Simulation summary

We ran LDA on hafnium(IV) sulfide (Pa-3, #205) and found that its energy relative to the octahedral (1T) structure is 256.8 meV/atom.